crystal; space group; case; method; result
Pd3W; I4/mmm; -; DFT-HSE06; "mean density of states in a window of roughly ±0.2 eV centred on E_F 0.490 states/eV per atom; Fermi-surface average of v_F 5.319 10⁵ m/s"
AlNi2; Fd-3m; keeping the Ni2In lattice; TPSS; "mean density of states in a window of roughly ±0.2 eV centred on E_F 1.282 states/eV per atom; largest on-site spin moment 0.000 μB"
Sn2CuCo; P-3m1; -; DFT (LDA); "mean density of states in a window of roughly ±0.2 eV centred on E_F 0.604 states/eV per atom; Fermi-surface average of v_F 5.668 10⁵ m/s"
VTiZrS6; P3m1; -; MGGAC; "mean density of states in a window of roughly ±0.2 eV centred on E_F 0.211 states/eV per atom; spin polarization near E_F 92.32 %; largest on-site spin moment 1.311 μB"